Calculated properties

1. B_i near the SiO2/Si3N4 interface, 1.1 Å into the amorphous Si3N4 from interface 2, bonded to 1 N + 2 O at charge +3, bonded to 1 N + 1 O + 1 Si at charge -1: TASK (remark: one site in one model; a metastable level in HSE06; includes a wider rearrangement of the stack; its rebonding leaves an atom further out short of a bond; the defect moves or rebonds away from this site; the same calculation in HSE06 missed its lab check) (+3/+2) charge transition level above the VBM of amorphous Si3N4 1.52 eV